Computed values

At the r2SCAN level, L10 MnGa shows an unscreened Drude ħω_p of 3.72 eV, a minimum unscreened plasma energy over polarizations of 3.20 eV, a first (lowest) plasmon energy of 16.27 eV, a fraction of incident sunlight absorbed by an opaque specimen of 45 %, a T_vis of a 10 nm film of 27 % and an energy width ΔE of the hyperbolic window of 0.00 eV. According to r2SCAN, Ti3NiRh2GaAl2 [Amm2] has an unscreened Drude ħω_p of 1.45 eV, a minimum unscreened plasma energy over polarizations of 0.71 eV, a first (lowest) plasmon energy of 14.49 eV, a fraction of incident sunlight absorbed by an opaque specimen of 42 %, a T_vis of a 10 nm film of 19 % and an energy width ΔE of the hyperbolic window of 0.00 eV. At the r2SCAN level, CaYPtCu [Amm2] shows an unscreened Drude ħω_p of 4.00 eV, a minimum unscreened plasma energy over polarizations of 3.28 eV, a first (lowest) plasmon energy of 11.31 eV, a quasi-static Q_LSPR (−ε1/ε2) at 633 nm of 0.43, a fraction of incident sunlight absorbed by an opaque specimen of 41 % and a T_vis of a 10 nm film of 35 %. At the r2SCAN level, LaMg2Sn2 [P4/mmm] shows an unscreened Drude ħω_p of 4.10 eV, a minimum unscreened plasma energy over polarizations of 3.66 eV, a first (lowest) plasmon energy of 12.43 eV, a quasi-static Q_LSPR (−ε1/ε2) at 633 nm of 0.02, a fraction of incident sunlight absorbed by an opaque specimen of 43 % and a T_vis of a 10 nm film of 24 %. According to r2SCAN, SrIr2Zn5 [Immm] has an unscreened Drude ħω_p of 4.55 eV, a minimum unscreened plasma energy over polarizations of 4.07 eV, a first (lowest) plasmon energy of 11.34 eV, a quasi-static Q_LSPR (−ε1/ε2) at 633 nm of 0.30, a fraction of incident sunlight absorbed by an opaque specimen of 39 % and a T_vis of a 10 nm film of 26 %. At the r2SCAN level, Y2GaP [Cmcm] shows an unscreened Drude ħω_p of 2.92 eV, a minimum unscreened plasma energy over polarizations of 1.11 eV, a first (lowest) plasmon energy of 15.20 eV, a fraction of incident sunlight absorbed by an opaque specimen of 58 %, a T_vis of a 10 nm film of 33 % and an energy width ΔE of the hyperbolic window of 0.62 eV. According to r2SCAN, W4SiB [P4/mcc] has an unscreened Drude ħω_p of 5.28 eV, a minimum unscreened plasma energy over polarizations of 4.32 eV, a fraction of incident sunlight absorbed by an opaque specimen of 39 %, a T_vis of a 10 nm film of 19 %, an energy width ΔE of the hyperbolic window of 0.00 eV and a mean imaginary part of the interband dielectric function from 800 to 2500 nm of 39. At the r2SCAN+rVV10 level, Y5PTe5 [C2/m] shows an unscreened Drude ħω_p of 3.29 eV, a minimum unscreened plasma energy over polarizations of 2.90 eV, a first (lowest) plasmon energy of 1.30 eV, a transparency window width above the plasmon energy of 0.44 eV, a fraction of incident sunlight absorbed by an opaque specimen of 68 % and a T_vis of a 10 nm film of 66 %. According to r2SCAN, MoPt3 [Pmmn] has an unscreened Drude ħω_p of 3.90 eV, a minimum unscreened plasma energy over polarizations of 2.02 eV, a fraction of incident sunlight absorbed by an opaque specimen of 34 %, a T_vis of a 10 nm film of 8 %, an energy width ΔE of the hyperbolic window of 0.01 eV and a mean imaginary part of the interband dielectric function from 800 to 2500 nm of 55. At the r2SCAN level, Ba4Pd3Si [Pmm2] shows an unscreened Drude ħω_p of 2.15 eV, a minimum unscreened plasma energy over polarizations of 1.14 eV, a first (lowest) plasmon energy of 6.59 eV, a fraction of incident sunlight absorbed by an opaque specimen of 55 %, a T_vis of a 10 nm film of 35 % and an energy width ΔE of the hyperbolic window of 0.00 eV. According to r2SCAN, Cr2Ni9Rh [P4/mmm] has an unscreened Drude ħω_p of 3.98 eV, a minimum unscreened plasma energy over polarizations of 3.25 eV, a quasi-static Q_LSPR (−ε1/ε2) at 633 nm of 0.38, a fraction of incident sunlight absorbed by an opaque specimen of 31 %, a T_vis of a 10 nm film of 18 % and an energy width ΔE of the hyperbolic window of 0.00 eV. According to r2SCAN, RhGa2Sn [Cmcm] has an unscreened Drude ħω_p of 4.73 eV, a minimum unscreened plasma energy over polarizations of 4.10 eV, a first (lowest) plasmon energy of 15.28 eV, a quasi-static Q_LSPR (−ε1/ε2) at 633 nm of 0.06, a fraction of incident sunlight absorbed by an opaque specimen of 38 % and a T_vis of a 10 nm film of 16 %.